Simulation summary

rigid-ion Morse (force field) run on scandium aluminate perovskite (Pnma, no. 62), (100) surface plane, 5.2-Å-thick slab finished: E_surf = 2.11 J/m^2
LDA run on Ru₂Ti₃ (P4/mmm, no. 123), (101) surface plane, 6.0-Å-thick slab (remark: doubtful: it includes the strain energy of another functional's geometry) finished: E_surf = 3.17 J/m^2